Calculated properties

Q: What does HSE06 give for a Cr interstitial defect in γ-indium(II) selenide (remark: a lower state may be missing; less sure for a partly filled d or f shell; this method missed its lab check)?
A: The transition level ε(2+/+) measured from the VBM is 0.33 eV and the transition level ε(2+/+) measured down from the CBM is 0.82 eV.

Q: What does LAK on r2SCAN geometries give for an O atom (neighbours Ga at 1.86 Å (which has 3 O), Ga at 1.88 Å (4 O), Zn at 1.96 Å (4 O); 2.74 Å from the defect) at an O vacancy with one H 3.6 Å away (charge 0; as H on metal; the missing O was bonded to 1 Ga and 3 Zn; the metals nearest to the vacant site are Zn at 1.4 Å, Ga at 1.8 Å, Ga at 3.2 Å, Zn at 3.4 Å and Ga at 3.6 Å) in amorphous In-Ga-Zn-O (In:Ga:Zn = 1:3:2) (remark: a learned potential made the glass; this form is never the stable one in HSE06)?
A: The spin-up minus spin-down s-electron count in the atomic PAW sphere is 0.006 electrons and the p-projected spin density integrated over the atomic PAW sphere is 0.057 electrons.

Task: estimate the PBEsol on HSE06 geometries result for Ca on Ga's site next to a vacancy of Ga in beta-Ga2O3 (C2/m) (charge -1, spin 1/2, on the Ga site with 4 O at a mean 1.84 Å and the Ga site with 6 O at a mean 2.00 Å, about C1 symmetry, nucleus: Ca with 7 O at 2.16 to 2.83 Å, part of the defect, 2.37 Å from the atom with the most spin).
Answer: CQ(⁴³Ca) -4.61 MHz and atomic spin population (Voronoi partitioning) 0.002 electrons

Task: estimate the B3LYP-D4/C-PCM result for the second transition state in the aqueous cleavage of the Si-C bond of Si(OSiH3)(OH)2-CH3 (a cluster model of a low-k organosilicate) by water (helped by NH3) (3 further explicit waters, etchant at 1 mol/L, associative path; at this point: Si-C breaks and H transfer).
Answer: d(Si–C) for the bond to the leaving group 2.602 Å and imaginary frequency (absolute value) 820 cm^-1